Compound  Symmetry  System  Theory  Remark  Substitution energy [eV]
Ru2VSi  P4/mmm  substitutional chromium on the vanadium site (Cr_V), 1/8 substitution  HSE06  doubtful: the cells may be in different spin or electronic states, so their differences needn't come from the stated change  0.04
CaRbH₂F  P4/mmm, no. 123  substitutional K impurity at the Rb site, sublattice concentration 1/6  r²SCAN  -  0.11
rocksalt yttrium nitride  Fm-3m  substitutional magnesium on the yttrium site (MgY), 1/16 substitution  PBEsol  -  3.53
post-perovskite magnesium metagermanate  -  substitutional silicon on the oxygen site (SiO) (4-fold site), 1/30 substitution  HSE06  -  8.50
α-PbO2  Pbcn  C substituting for Pb, 1 in 8  LAK  doubtful: it includes the strain energy of another functional's geometry  3.65
ScAlO3 perovskite  Pnma  As substituting for Sc, 1 in 8  PET-OMat-S (machine-learned potential)  -  6.82
wurtzite-stannite copper zinc silicon selenide  -  substitutional carbon on the silicon site (CSi), 1/4 substitution  HSE06  doubtful: it includes the strain energy of another functional's geometry  4.31
AuMgBa  P-6m2  substitutional strontium on the barium site (SrBa), 1/8 substitution  r2SCAN+SOC  -  -0.05
Mo3TiS4Se4  P3m1  substitutional chlorine on the sulfur site (ClS) (site 1 of 4), 1/16 substitution  HSE06+D3(BJ)  -  1.42
tetragonal LaVO4  I41/amd  Al substituting for V, 1 in 8  PBEsol  -  4.87
Ga5As3Se3  Pmm2  Hg substituting for Ga (next to 3 As and 1 Se), 1 in 30  r2SCAN+rVV10  -  1.74
chalcostibite copper antimony disulfide  -  substitutional titanium on the copper site (TiCu), 1/8 substitution  N12  doubtful: it includes the strain energy of another functional's geometry  -0.43
TiHf2S2Se4  P-3m1  substitutional niobium on the hafnium site (NbHf), 1/8 substitution  MS-B86bl  doubtful: it includes the strain energy of another functional's geometry  1.81
O1-NiO2  P-3m1  P substituting for O, 1 in 18  LDA  doubtful: it includes the strain energy of another functional's geometry  -1.58
delafossite copper indium oxide  -  substitutional yttrium on the indium site (YIn), 1/7 substitution  BEEF-vdW  doubtful: it includes the strain energy of another functional's geometry  -4.92
cobalt distannide  I4/mcm  substitutional iron on the cobalt site (FeCo), 1/8 substitution  PBEsol  -  0.35
TaMo4Se10  P1  W substituting for Mo (site 3 of 4), 1 in 8  PBEsol  doubtful: it includes the strain energy of another functional's geometry  0.30
beta-yttrium disilicate  -  substitutional tungsten on the silicon site (WSi), 1/6 substitution  PBEsol  -  5.46
ordered WSe0.5Te1.5  -  substitutional chlorine on the tellurium site (ClTe) (site 1 of 3) in a sheet, 1/18 substitution  MACE-MPA-0 (machine-learned potential)  -  -0.13
SnIn5Sb3Te  P1  substitutional germanium on the indium site (GeIn) (site 5 of 5), 1/15 substitution  PBEsol  -  1.01
TiV3O6  R3m  Co substituting for V (site 1 of 3), 1 in 9  r2SCAN+rVV10  doubtful: it includes the strain energy of another functional's geometry  2.62
scheelite-type calcium molybdate  -  substitutional gallium on the calcium site (GaCa), 1/4 substitution  PBEsol  -  5.89
Y8Te  P-62m  substitutional lutetium on the yttrium site (LuY) (12-fold site), 1/24 substitution  HSE06  -  0.10
InTi2N  P6_3/mmc  substitutional niobium on the indium site (NbIn), 1/8 substitution  r2SCAN+D3(BJ)  -  0.74
Ti2ZrN3  P-3m1  substitutional lead on the zirconium site (PbZr), 1/8 substitution  PET-OMat-S (machine-learned potential)  -  7.11
Sn3As2Se6  P-3  substitutional silver on the tin site (AgSn) (6-fold site), 1/9 substitution  rev-vdW-DF2  -  0.66
TaTl3S4  I-43m  substitutional molybdenum on the tantalum site (MoTa), 1/4 substitution  BEEF-vdW  -  2.20
Nb5Al  C2/m  Cd substituting for Al, 1 in 4  r²SCAN  -  1.24
Sn4TiS5Se5  P3m1  substitutional phosphorus on the selenium site (PSe) (site 3 of 5), 1/15 substitution  HSE06+D3(BJ)  -  2.16
Bi3LiO4At2  C2  substitutional nitrogen on the oxygen site (NO), 1/12 substitution  MS-PBEl  doubtful: it includes the strain energy of another functional's geometry  4.15
Sn2BiTaO6  R3  Sb substituting for Sn (site 2 of 2), 1 in 8  PBEsol  doubtful: it includes the strain energy of another functional's geometry  2.05
CrBaS2  P4/nmm  substitutional copper on the chromium site (CuCr), 1/8 substitution  SCAN+rVV10  doubtful: it includes the strain energy of another functional's geometry  0.67